Nb₂Ta₆Ti [P3̄m1], hafnium substitutional on niobium (Hf_Nb), 1-in-8 replacement
functional: hybrid DFT (HSE06)
density of states N(E) averaged over approximately EF ± 0.4 eV: 1.076 states/eV per atom

indium monobismuthide, (010) slab, thickness ≈ 8 Å, indices referred to the ordered cell, Ga substituted for the outermost In
functional: hybrid DFT (HSE06)
calculated band-gap energy: 0.00 eV

(101) scheelite lutetium lithium fluoride surface, 9.2 Å thick film
functional: r2SCAN+SOC
remark: doubtful: the cell's symmetry or starting geometry may have kept it from a lower structure
surface energy γ: 1.16 J/m²

6H-perovskite Ru₂CaBa₃O₉, tellurium substitutional on ruthenium (Te_Ru), 1-in-4 replacement
functional: DFT (r2SCAN)
remark: not the ground state
cell length a: 5.934 Å
c-axis length: 14.70 Å
mean dopant–neighbour distance over the 6 closest atoms: 1.936 Å
change in average atomic volume: 3.443 %

Co7Cu [R-3m]
functional: OFR2
remark: doubtful: it includes the strain energy of another functional's geometry
enthalpy of formation: 0.05 eV/atom

Pt₂SnVSe₈ [C2/m]
functional: rVV10
density of states N(E) averaged over approximately EF ± 0.4 eV: 0.474 states/eV per atom
shear modulus (VRH average): 23.00 GPa
isotropic Young's modulus in the Voigt–Reuss–Hill (VRH) scheme: 59.65 GPa
largest on-site spin moment: 1.499 μB
isotropic Poisson ratio (VRH): 0.297

(110) AgYMg₂ surface [F4̄3m], 9.9 Å thick film
functional: hybrid DFT (HSE06)
density of states N(E) averaged over approximately EF ± 0.2 eV: 0.542 states/eV per atom

Cu₂UGe₂ [I4/mmm], zinc substitutional on germanium (Zn_Ge), 1-in-10 replacement
functional: MACE-MPA-0 (machine-learned potential)
ΔE_sub: 0.62 eV

(101̄1) SnFe₃Ge surface [R3̄m], 17.0 Å thick film
functional: MS-B86bl
remark: doubtful: it includes the strain energy of another functional's geometry
surface energy γ: 1.35 J/m²

(112̄0) ZnCo₂Y surface [R3m], 6.0 Å thick film
functional: DFT-PBEsol
net magnetic moment μ: 0.55 μB per atom

AgPt₂B [P2₁/m]
functional: HSEsol
calculated band-gap energy: 0.00 eV

(100) Cu₄Ag₃ surface [I4/mmm], 5.7 Å thick film
functional: DFT-PBEsol
remark: doubtful: the cells may differ in a second way, such as a distortion that only some of them made, so their differences needn't come from the stated change
work function φ: 4.42 eV